DFT results

crystal & symmetry & method & wavelength (dip in reflectance) [nm] & reflectance (dip in reflectance) [%] \\
\hline
tetragonal RhMoTi$_{2}$ & No. 123 & r2SCAN & 740 & 58 \\
tetragonal Ru$_{4}$MoV$_{5}$ & No. 123 & r2SCAN & 520 & 60 \\
tetragonal SnZnAg$_{2}$ & No. 123 & r2SCAN & 550 & 67 \\
La4Pd12As & Im-3m & r2SCAN & 550 & 43 \\
tetragonal Ga$_{12}$IrCa$_{2}$ & No. 123 & r2SCAN & 660 & 55 \\
monoclinic Zr$_{4}$AsTe$_{5}$ & No. 12 & r2SCAN+rVV10 & 450 & 30 \\
trigonal Al$_{2}$ZnAu$_{2}$Y & No. 164 & r2SCAN & 480 & 48 \\
CrMnFe2 & P4mm & r2SCAN & 440 & 52 \\